Calculated properties

| Crystal | Symmetry | Functional | Remark | Result |
|---|---|---|---|---|
| NiPt6Sb | Fmmm | r2SCAN+SOC | - | orbital contribution to the Ni magnetic moment with spins oriented along the a axis 0.024 μ_B; m_orb(Ni) for M ∥ b 0.018 μ_B |
| In0.125Al0.875As0.5Sb0.5/Al0.75Ga0.25As0.5625Sb0.4375 interface, coherently strained to (001)-oriented InP | - | HSE06+SOC | - | conduction band offset ΔE_c (positive if lower in the first layer) 0.061 eV |
| CaIr3Ge7 | R-3c | r2SCAN | - | absolute value of the nuclear quadrupole coupling constant of iridium 133 MHz; highest Ir NQR frequency 71.3 MHz |
| Mg2Ir5AlB2 | P4/mbm | r2SCAN+SOC | The undoped crystal's own electrons and holes change the coefficient by 10 μV/K or more up to 10²¹ per cm³ at 300 K, up to 10²¹ at 600 K and up to 10²¹ at 900 K, and the second set's often at heavier doping and lower temperature too. Those values hang on the overlap, and on giving electrons and holes the same relaxation time. r2SCAN can close a real gap | S_undoped(300 K) 6 μV/K |
| GdY(PO4)2 | I-4m2 | r2SCAN+SOC | - | Gd orbital moment for magnetization along the c axis 0.015 μ_B; orbital contribution to the Gd magnetic moment with spins oriented along the a axis 0.014 μ_B |
| MnNi12Sb3 | P4/mmm | r2SCAN+SOC | - | magnetocrystalline anisotropy coefficient 0.19 MJ/m³; magnetic anisotropy energy (MAE) 0.12 meV per magnetic atom; anisotropy field B_a 1.2 T; dimensionless magnetic hardness (κ) 1.25; upper limit of the energy product 30 kJ/m³ |
| C11H9CuIN3O | P-1 | r2SCAN+SOC | The undoped crystal's own electrons and holes change the coefficient by 10 μV/K or more up to 10¹⁹ per cm³ at 900 K, and the second set's often at heavier doping and lower temperature too. Those values, of which some even have their sign reversed, hang on the gap, and on giving electrons and holes the same relaxation time. r2SCAN usually makes a gap too narrow. HSE06 gives these bands a gap of 2.62 eV; The holes are so heavy that they may hop rather than move in bands, which the calculation assumes | S_undoped(600 K) -1152 μV/K |
| Pt6AgIn8 | R-3 | r2SCAN | - | principal EFG component V_zz at the Pt site 5.92 ×10²¹ V/m²; η_Q(Pt) 0.70 |